First-principles data

* Ag8Al (I4/mmm), +3% biaxial strain in the (110) plane: DFT (r2SCAN) mean atomic volume 17.2 Å³ per atom
* In2Ag2TeSe3 (C2): DFT (r2SCAN) mean atomic volume 29.5 Å³ per atom
* TeBr3 (Cm): PET-MAD-S 1.6+D3(BJ) (machine-learned potential) mean atomic volume 33.7 Å³ per atom
* Al2GaLa2Ge (P-6m2), +1% biaxial strain in the (0001) plane: HISS+SOC mean atomic volume 24.2 Å³ per atom